DFT results

Crystal; Space group; System; Method; Remark; Result
KNaSn2Cl6; R3, #146; -; PET-MAD-S 1.6 (machine-learned potential); -; "stiffness matrix element C44 4.47 GPa; Poisson's ratio (Hill) 0.303; longitudinal sound speed in the polycrystalline material 2.180 km/s; aggregate shear-wave velocity VS 1.159 km/s; Debye temperature from elastic constants 121.1 K"
B2Ga2Al3Sb7; R3m, #160; -; PET-OMat-S (machine-learned potential); -; "stiffness matrix element C44 27.68 GPa; Poisson's ratio (Hill) 0.259; calculated Vickers hardness (empirical relation) 4.633 GPa; longitudinal sound speed in the polycrystalline material 4.410 km/s; aggregate shear-wave velocity VS 2.515 km/s; Debye temperature from elastic constants 278.2 K"
CaAl2SiSn; P3m1, #156; -; PET-OMAD-S (machine-learned potential); -; "stiffness matrix element C44 15.71 GPa; Poisson's ratio (Hill) 0.335; longitudinal sound speed in the polycrystalline material 4.678 km/s; aggregate shear-wave velocity VS 2.329 km/s; Debye temperature from elastic constants 273.5 K"
CsLiSe; P4/nmm, #129; -; PET-OMat-S (machine-learned potential); -; "stiffness matrix element C44 9.76 GPa; Poisson's ratio (Hill) 0.232; longitudinal sound speed in the polycrystalline material 2.786 km/s; aggregate shear-wave velocity VS 1.645 km/s; Debye temperature from elastic constants 174.6 K"
BaMoF6; R-3m, #166; -; MACE-MPA-0 (machine-learned potential); doubtful: the cell is unstable against strain in DFT; "stiffness matrix element C44 13.21 GPa; Poisson's ratio (Hill) 0.326; longitudinal sound speed in the polycrystalline material 3.816 km/s; aggregate shear-wave velocity VS 1.940 km/s; Debye temperature from elastic constants 255.7 K"
tetragonal palladium oxide; P4_2/mmc, #131; -; PET-OMAD-S (machine-learned potential); -; "stiffness matrix element C44 28.84 GPa; Poisson's ratio (Hill) 0.404; longitudinal sound speed in the polycrystalline material 5.066 km/s; aggregate shear-wave velocity VS 2.029 km/s; Debye temperature from elastic constants 296.3 K"
Ga5AlN5As; P3m1, #156; -; DFT-PBEsol; -; "stiffness matrix element C44 57.26 GPa; Poisson's ratio (Hill) 0.295; calculated Vickers hardness (empirical relation) 10.54 GPa; longitudinal sound speed in the polycrystalline material 6.541 km/s; aggregate shear-wave velocity VS 3.525 km/s; Debye temperature from elastic constants 500.6 K"
Rb3AgBr2; I4/mmm, #139; -; MACE-MPA-0 (machine-learned potential); -; "stiffness matrix element C44 3.58 GPa; Poisson's ratio (Hill) 0.282; longitudinal sound speed in the polycrystalline material 2.255 km/s; aggregate shear-wave velocity VS 1.242 km/s; Debye temperature from elastic constants 116.6 K"
YCuOS; R-3m; -; MACE-MPA-0 (machine-learned potential); -; "stiffness matrix element C44 34.77 GPa; Poisson's ratio (Hill) 0.300; longitudinal sound speed in the polycrystalline material 5.266 km/s; aggregate shear-wave velocity VS 2.812 km/s; Debye temperature from elastic constants 372.3 K"
LiCu2Si; Fm-3m, #225; at 15 GPa; DFT-PBEsol; -; "stiffness matrix element C44 144.2 GPa; Poisson's ratio (Hill) 0.304; longitudinal sound speed in the polycrystalline material 6.753 km/s; aggregate shear-wave velocity VS 3.586 km/s; Debye temperature from elastic constants 546.7 K"
Ta4GaSiN2; P-6m2, #187; -; PET-OMat-S (machine-learned potential); -; "stiffness matrix element C44 143.5 GPa; Poisson's ratio (Hill) 0.343; longitudinal sound speed in the polycrystalline material 4.932 km/s; aggregate shear-wave velocity VS 2.411 km/s; Debye temperature from elastic constants 337.3 K"
In2AgSn2; P3m1, #156; -; PET-OMat-S (machine-learned potential); doubtful: it relaxed to a cell whose proportions differ from the given one's by over 8%; "stiffness matrix element C44 6.64 GPa; Poisson's ratio (Hill) 0.454; longitudinal sound speed in the polycrystalline material 2.473 km/s; aggregate shear-wave velocity VS 0.717 km/s; Debye temperature from elastic constants 80.41 K"